Calculated properties

[r2SCAN+rVV10] barium rhodium arsenide BaRh4As12 [Im-3, No. 204]: ρ_calc = 7.57 g cm⁻³, formation energy with respect to competing phases = 24 meV atom⁻¹, cohesion energy = 4.25 eV/atom, density of states at the Fermi level = 0.44 per eV per atom
[r²SCAN] KLuZnSe3 [Cmcm]: ρ_calc = 5.34 g cm⁻³, formation energy with respect to competing phases = 14 meV atom⁻¹, cohesion energy = 3.97 eV/atom
[r²SCAN] Lu6Ge4O17 [P2/c, No. 13]: equilibrium crystal shape (ECS) elongation = 1.03, particle flatness (Wulff model) = 1.136, surface area fraction of the dominant form on the equilibrium crystal shape = 27 %, weighted surface energy γ̄ (Wulff shape) = 1.32 J m-2, energy of formation of a 5 nm nanocrystal = -2.868 eV/atom, sphericity (Wulff construction) = 0.93
[revTPSS] Ti3SiN [Cmcm, No. 63]: formation energy = -1.3 eV/atom
[r²SCAN] intermetallic MnNi6Zn [Fm-3m, No. 225]: K_0 = 190 GPa
[HSE] FeBe8Ge3Si4P16 [I-4]: theoretical electronic band gap = 0.0 eV
[r²SCAN] zirconium boride Zr2B [I4/mcm, No. 140]: formation energy = -0.3 eV/atom
[r²SCAN] ScGeSi (010) surface [Cmcm, No. 63]: surface energy γ = 0.9 J m-2
[r2SCANh] Be8Ge8BiAs3P12 [C2, No. 5]: mean atomic volume = 18 Å³/atom
[r²SCAN] Zr23RuN12 [Pmm2]: mean atomic volume = 16 Å³/atom
[r²SCAN] magnesium manganese oxide Mg11Mn2O13 [Immm, No. 71], (011) slab (remark: may be polar): surface energy γ = 1.2 J m-2
[r²SCAN] lithium lanthanum nitride LiLaN [P4/nmm, No. 129]: G = 30 GPa, Young modulus = 76 GPa
[r²SCAN] Na3CaTbMo4O16 (001) surface [P-1, No. 2] (remark: 4f levels left out): IP = 7.4 eV
[GGA-PBEsol] intermetallic HfTaAl6 (112) surface [P4/mmm, No. 123]: surface energy γ = 1.8 J m-2
[HSEsol] Bi11In20SbSe48 [F222, No. 22], no spin: formation energy = -0.5 eV/atom
[r2SCAN+rVV10] Sc3SbSe2 [C2/c, No. 15]: G = 47 GPa, Young modulus = 119 GPa